{"compound": "Hf1 Se2 Te2 Zr1", "space_group": "P-3m1", "method": "optB88-vdW", "formation energy [eV per atom]": -1.23}
{"compound": "Al1 F5 K1 Rb1", "space_group": "Pmmm", "system": "+4.5% shear strain between [010] and [100]", "method": "HSE06+BSE", "binding energy of the lowest direct exciton [eV]": 1.753, "energy of the lowest bright exciton [eV]": 7.118, "refractive index at 589 nm with excitons": 1.427}
{"compound": "Co4 Zn1", "space_group": "I4/m", "system": "at 4 GPa", "method": "DFT-PBEsol", "lowest optical phonon at the zone centre (negative if imaginary) [cm⁻¹]": 186.7}
{"compound": "Al1 As1 Ga3 N3", "space_group": "Pm", "system": "+2.4% biaxial strain in the (001) plane, other dimensions held", "method": "DFT-r2SCAN", "mean distance to the nearest neighbour [Å]": 2.036, "shortest distance from As to its first shell of neighbours [Å]": 2.305, "longest distance from As to its first shell of neighbours [Å]": 2.380}
{"compound": "Ba1 Ca1 Pd1", "space_group": "P21/m", "method": "DFT-PBEsol", "remark": "without LO-TO splitting", "highest zone-center phonon [cm⁻¹]": 179}
{"compound": "MgZnO2", "space_group": "Cm", "method": "DFT-r2SCAN", "formation energy [eV per atom]": -2.23}
{"compound": "Br1 Cl5 Cs2 Ge1", "space_group": "I4mm", "method": "PET-OMat-S (machine-learned potential)", "formation energy [eV per atom]": -1.55}
{"compound": "Pt2 Sc1 Si2", "space_group": "C2/m", "method": "MACE-MPA-0 (machine-learned potential)", "volume [Å³ per atom]": 16.8}
{"compound": "Ba2 H2 Se1", "space_group": "I4/mmm", "system": "+1% biaxial strain in the (100) plane, other dimensions held", "method": "WC", "energy relative to the unstrained cell [meV/atom]": 1.158, "mean in-plane stress, positive in tension [GPa]": 0.905}
{"compound": "Mo1 Ru2 Ti3", "space_group": "Cmmm", "method": "BEEF-vdW", "formation energy [eV per atom]": -0.53}
{"compound": "C1 Nb1 Zr1", "space_group": "R3m", "method": "DFT (LDA)", "density of states within about 0.2 eV of the Fermi level [states/eV per atom]": 0.664, "mean Fermi velocity [10⁵ m/s]": 3.833}
{"compound": "Al1 Sc1 Zr2", "space_group": "P4/mmm", "method": "PET-OMAD-S (machine-learned potential)", "remark": "without LO-TO splitting", "highest zone-center phonon [cm⁻¹]": 288}